PBEsol run on zinc-blende BP, point defect V(P)^{0}, B-rich limit, 32-atom supercell finished: ΔEf = 5.1 eV